Formula; Symmetry; Theory; net spin moment [Bohr magnetons per atom]
tetragonal tantalum arsenide; No. 109; DFT (r2SCAN); 0.00